Computed values

With DFT-LDA, we obtain for Al2As3Ga (#44) (external pressure of 1.5 GPa) an orientationally averaged effective hole mass (harmonic average) of 0.196 m_e.
With DFT-LDA, we obtain for F6GeK2 (#164) (remark: doubtful) an orientationally averaged effective hole mass (harmonic average) of 4.731 m_e.
With GGA-PBEsol, we obtain for AlAsInP (#160) (-1% biaxial strain parallel to (0001)) an orientationally averaged effective hole mass (harmonic average) of 0.157 m_e, an energy relative to the unstrained structure of 2.202 meV per atom and a direction-averaged in-plane stress σip (positive for tension) of -1.472 GPa.
Calculations on Li2NbO6Sb (#148) with DFT-LDA yield an orientationally averaged effective hole mass (harmonic average) of 1.964 m_e.
With DFT-LDA, we obtain for AlO6Sr2Ta (#123) (+2% biaxial strain parallel to (001)) an orientationally averaged effective hole mass (harmonic average) of 1.279 m_e.
With GGA-PBEsol, we obtain for Sc2AlN3 (R3) (on the lattice of In2AlN3) an orientationally averaged effective hole mass (harmonic average) of 2.851 m_e.
Calculations on SnSi5Ge6 (Cm) with GGA-PBEsol (remark: doubtful: the gap is so narrow that the bands may be inverted) yield an orientationally averaged effective hole mass (harmonic average) of 0.123 m_e.
Calculations on Mg3Hf2O7 (Cmc21) (+4.5% biaxial strain in the (001) plane, other dimensions held) with LAK yield an orientationally averaged effective hole mass (harmonic average) of 0.981 m_e.
With r²SCAN, we obtain for O8Ti3Zr (#10) an orientationally averaged effective hole mass (harmonic average) of 2.103 m_e.
Calculations on CuH4NiO4 (#2) with r2SCAN+rVV10 (remark: doubtful) yield an orientationally averaged effective hole mass (harmonic average) of 1.351 m_e.
Calculations on CdS5Zn4 (#119) with GGA-PBEsol yield an orientationally averaged effective hole mass (harmonic average) of 0.349 m_e.
With r²SCAN, we obtain for cubic O3W (-2% [110] uniaxial strain) an orientationally averaged effective hole mass (harmonic average) of 1.644 m_e, an energy relative to the unstrained structure of 4.358 meV per atom and an axial stress under uniaxial loading (tensile positive) of -4.851 GPa.
Calculations on GeO4Ti (#14) (same cell size and shape as SnGeO4) with LAK yield an orientationally averaged effective hole mass (harmonic average) of 1.889 m_e.
Calculations on Al4B3P7 (#8) with GGA-PBE (remark: doubtful) yield an orientationally averaged effective hole mass (harmonic average) of 0.353 m_e.
With r2SCAN+D3(BJ), we obtain for ClPSi (#1) (-0.8% [001] uniaxial strain) an orientationally averaged effective hole mass (harmonic average) of 0.409 m_e, an energy relative to the unstrained structure of 0.595 meV per atom and an axial stress under uniaxial loading (tensile positive) of -0.800 GPa.
Calculations on Sn3SiO8 (R-3) (+1% biaxial strain in the (0001) plane, other dimensions held) with optB88-vdW yield an orientationally averaged effective hole mass (harmonic average) of 2.275 m_e, an energy relative to the unstrained structure of 3.381 meV per atom and a direction-averaged in-plane stress σip (positive for tension) of 4.860 GPa.